Computed values

S solute at the Σ7(321)[-111] STGB of fcc Ir, Γ = 1/0.83 atoms/nm² | RPBE (remark: the same calculation in r2SCAN missed its lab check) | segregation energy at the most stable site, relative to a substitutional site in bulk Ir (negative = favorable segregation) -1.82 eV
*CHCHCHCHCC → *CHCCHCHCC + *H over Mo(110) | rev-vdW-DF2 (remark: not checked against measurements) | ΔEr (each adsorbed species calculated separately) -0.89 eV
CH3C(CH2)C(CH3)CH3 on Ru(10-11) | rev-vdW-DF2 | minimum adsorbate–surface C–Ru distance 2.14 angstrom | maximum C-C bond length within the adsorbate 1.52 angstrom
cleavage of chlorine from surface-bound AlH(CH3)Cl, with AlH(CH3) and Cl both staying adsorbed, on RuAl(100) terminated by aluminum | harmonic transition-state theory on RPBE//rev-vdW-DF2 | log10 of the forward rate constant in s⁻¹ at 200 °C 7.1 | log10 of the forward rate constant in s⁻¹ at 300 °C 8.2 | log10 of the forward rate constant in s⁻¹ at 400 °C 8.9 | log10 of the reverse reaction rate per site in s⁻¹ at unit coverages and 300 °C 11.0 | log10 of the probability of reaction per surface impingement from the gas at 300 °C 0.0
Cl-terminated Si0.5Ge0.5(100)-(2×1) with one Cl per dimer atom, etch step (*Ge)(*Si)GeCl2 + HCl(g) → (*Si)GeCl3 + *GeH (HCl breaking the Ge-Ge back bond; once the site has reacted with 1 HCl), at the Ge that starts bonded to Cl at 2.17, Cl at 2.18, Si at 2.41 and Ge at 2.45 Å, whose 2.45 Å bond breaks, 1.22 nm² cell | r²SCAN+rVV10 (remark: includes the strain of a crowded layer; its k-points omit Γ, so the gap may be too wide; one random arrangement of the alloy) | HOMO level of the slab before the etch step (E_vac = 0) -6.32 eV | E_LUMO (slab, before reaction, vs. vacuum) -4.79 eV
cleavage of hydrogen from surface-bound SiH4, with SiH3 and H both staying adsorbed, on TaSi2(10-12) terminated by silicon | optB88-vdW//rev-vdW-DF2 (remark: not checked against measurements) | ΔEr (each adsorbed species calculated separately) -0.50 eV
Ni(iPr-amd)2 adsorbed on Ni/Si-terminated NiSi(111) precovered with 2.6 Si per nm², 1.54 nm² cell, iPr-amd: N,N'-diisopropylacetamidinate | rev-vdW-DF2 (remark: this method missed its lab check on clean surfaces; the surface itself rearranges; the layer rearranges into a higher form than its reference, and a lower one may exist; it binds differently on the clean surface) | change in adsorption energy relative to the clean surface (positive = weaker binding) 0.18 eV
tetragonal LaRu2Si2 in I4/mmm, tetragonal, r2SCAN-relaxed structure | HSE06 + Boltzmann transport with a constant mean free path (remark: not checked against measurements) | transverse ordinary magnetoresistance Δρ/ρ0 (three-axis mean, B × mean free path = 100 T·nm) 0.58 % | transverse ordinary magnetoresistance Δρ/ρ0 (three-axis mean, B × mean free path = 1000 T·nm) 19 % | longitudinal orbital magnetoresistance Δρ/ρ at Bℓ = 100 T nm, averaged over three axes 0.19 % | longitudinal orbital magnetoresistance Δρ/ρ at Bℓ = 1000 T nm, averaged over three axes 3.7 %
MeSH adsorbed on bare Rh(111), intact molecule, surface coverage 1.01 nm^-2 | rev-vdW-DF2 (remark: the same calculation in r2SCAN+rVV10 missed its lab check; at best metastable, as a reacted form is lower in r2SCAN+rVV10) | E_slab+ads − E_slab − E_ads,free -1.46 eV
fluorite-type cobalt disilicide in Fm-3m, cubic, C substituting for Si (C_Si) | DFT (PBEsol) (remark: not checked against measurements) | ΔE^f (hydrostatic, ΔV/V0 = -1.5%) -126 meV | ΔE^f (hydrostatic, ΔV/V0 = +1.5%) 115 meV | formation energy relative to the unstrained crystal at +2% biaxial strain in the (001) plane 110 meV | formation energy change ΔE_form (uniaxial stress ∥ [100], -1% strain) -20 meV | formation energy change ΔE_form (uniaxial stress ∥ [100], +1% strain) 19 meV
monoclinic hafnium dioxide, P substituting for O (P_O), at the O site with 4 Hf neighbors (average distance 2.20 Å), spin moment 0 μB in the +5 charge state and 1 μB in the +4 charge state, with the +5 charge state in a metastable structure | HSE06 hybrid DFT (remark: it has rearranged away from the named sites; one charge is never the lowest (negative U); an unsure charge correction; the host also self-traps holes; such energies were too low in their lab check) | photon energy of vertical emission on hole capture at charge +4, if radiative 0.11 eV | vertical absorption energy for exciting a valence band electron to the defect at charge +5 4.59 eV
bixbyite indium sesquioxide, pair made of Zn substituting for In and a H interstitial (Zn_In–H_i), charge 0, on the In site with 6 O at 2.13 to 2.23 Å, atom: Zn with 6 O at 2.06 to 2.38 Å, part of the defect | r2SCAN meta-GGA | ground-state Bader charge of Zn 1.35 e